Computed values

When monoclinic Sn2Si5GeC2 (space group Cm) is calculated with PET-OMAD-S (machine-learned potential), the volume is 18 Å³/atom.
When rhombohedral ordered Zr0.75Ti0.25Se2 (space group R-3m) is calculated with HSE06+D3, the volume is 26 Å³/atom.